Simulation summary

Calculations on Ba2AuO2F in R-3m with SevenNet-0 (machine-learned potential) yield an arithmetic mean of the Voigt and Reuss shear moduli of 8.13 GPa, a Young's modulus (Voigt–Reuss–Hill average) of 23.06 GPa, an elastic constant C11 of 66.88 GPa, an elastic constant C12 of 53.68 GPa, an elastic constant C13 of 35.01 GPa and an elastic constant C33 of 52.20 GPa.
Calculations on Lu6O3N2 in C2/m with SevenNet-l3i5 (machine-learned potential) yield an arithmetic mean of the Voigt and Reuss shear moduli of 70.35 GPa, a Young's modulus (Voigt–Reuss–Hill average) of 178.8 GPa, a ν_H of 0.271, an aggregate compressional wave velocity V_P of 4.322 km s⁻¹, a polycrystalline transverse sound velocity of 2.422 km s⁻¹ and a Debye temperature derived from elastic moduli of 331.6 K.
Calculations on CaBiPO6 in P312 with PBEsol yield an arithmetic mean of the Voigt and Reuss shear moduli of 53.41 GPa, a Young's modulus (Voigt–Reuss–Hill average) of 138.1 GPa, an elastic constant C11 of 256.9 GPa, an elastic constant C12 of 131.6 GPa and an elastic constant C13 of 51.22 GPa.
Calculations on CuH2OCl in Pmma with PBEsol yield an arithmetic mean of the Voigt and Reuss shear moduli of 9.23 GPa, a Young's modulus (Voigt–Reuss–Hill average) of 25.68 GPa, a ν_H of 0.391, an aggregate compressional wave velocity V_P of 3.833 km s⁻¹ and a polycrystalline transverse sound velocity of 1.621 km s⁻¹.
With MACE-MPA-0 (machine-learned potential), we obtain for Fe5RhNi2 in I4/mmm an arithmetic mean of the Voigt and Reuss shear moduli of 56.89 GPa, a Young's modulus (Voigt–Reuss–Hill average) of 152.3 GPa, an elastic constant C11 of 260.5 GPa, an elastic constant C12 of 52.51 GPa, an elastic constant C13 of 148.2 GPa and an elastic constant C33 of 217.6 GPa.
With PBEsol, we obtain for TlSe-type TlInS2 in I4/mcm an arithmetic mean of the Voigt and Reuss shear moduli of 15.23 GPa, a Young's modulus (Voigt–Reuss–Hill average) of 39.58 GPa, an elastic constant C11 of 52.48 GPa, an elastic constant C12 of 16.98 GPa and an elastic constant C13 of 17.55 GPa.
With PET-OMat-S (machine-learned potential), we obtain for LiBaYICl5 in P1 an arithmetic mean of the Voigt and Reuss shear moduli of 8.60 GPa, a Young's modulus (Voigt–Reuss–Hill average) of 22.74 GPa, a ν_H of 0.322, an aggregate compressional wave velocity V_P of 3.244 km s⁻¹, a polycrystalline transverse sound velocity of 1.661 km s⁻¹ and a Debye temperature derived from elastic moduli of 174.8 K.
Calculations on Pt3Al5 in C2/m with EAM (force field) (remark: doubtful: it relaxed to a cell whose proportions differ from the given one's by over 8%) yield an arithmetic mean of the Voigt and Reuss shear moduli of 48.56 GPa, a Young's modulus (Voigt–Reuss–Hill average) of 132.3 GPa, a ν_H of 0.362, an aggregate compressional wave velocity V_P of 4.801 km s⁻¹, a polycrystalline transverse sound velocity of 2.231 km s⁻¹ and a Debye temperature derived from elastic moduli of 301.2 K.
With PET-MAD-S 1.6 (machine-learned potential), we obtain for Cu2SnP2 in P-3m1 an arithmetic mean of the Voigt and Reuss shear moduli of 38.63 GPa, a Young's modulus (Voigt–Reuss–Hill average) of 101.4 GPa, an elastic constant C11 of 126.5 GPa, an elastic constant C12 of 69.09 GPa, an elastic constant C13 of 66.01 GPa and an elastic constant C33 of 160.8 GPa.
Calculations on Ba3GeO in Pm-3m with r2SCAN yield an arithmetic mean of the Voigt and Reuss shear moduli of 27.72 GPa, a Young's modulus (Voigt–Reuss–Hill average) of 68.17 GPa, an elastic constant C11 of 82.81 GPa, an elastic constant C12 of 21.64 GPa, an elastic constant C44 of 25.96 GPa and a ν_H of 0.230.
Calculations on Mg5HgSTe5 in Pmm2 with MACE-MPA-0 (machine-learned potential) yield an arithmetic mean of the Voigt and Reuss shear moduli of 13.81 GPa, a Young's modulus (Voigt–Reuss–Hill average) of 36.90 GPa, a ν_H of 0.336, an aggregate compressional wave velocity V_P of 3.662 km s⁻¹, a polycrystalline transverse sound velocity of 1.820 km s⁻¹ and a Debye temperature derived from elastic moduli of 189.7 K.
With MACE-MPA-0 (machine-learned potential), we obtain for CrHfCN in P21/c an arithmetic mean of the Voigt and Reuss shear moduli of 130.2 GPa, a Young's modulus (Voigt–Reuss–Hill average) of 327.4 GPa, a max. Γ phonon freq. (computed cell) of 659.3 cm-1, an energy per atom referenced to the I-4m2 atomic arrangement of 16.89 meV atom⁻¹, a ν_H of 0.257 and an aggregate compressional wave velocity V_P of 6.189 km s⁻¹.